Within r²SCAN+D3(BJ), BiGaSe2Te (space group P3m1) is found to have a cell volume per atom of 27.0 A^3/atom.
trigonal Li5NaAs2 (space group P3m1, #156) was studied in DFT-HSE06, where its calculated bandgap energy equals 1.42 eV.
Within HSEsol, monoclinic Sn2Ge2SeSTe2 (space group Pm, #6) (biaxially strained by +3% in the (001) plane) (remark: doubtful: the step to a band edge, which was taken from another method's bands, may not hold here) is found to have a calculated bandgap energy of 0.66 eV.
Within MACE-MPA-0 (machine-learned potential), rhombohedral Cr2O3 (space group R-3c, #167) (biaxially strained by -2% in the (10-10) plane) is found to have an elastic strain energy of 8.848 meV/atom and an average in-plane stress (tensile positive) of -7.064 GPa.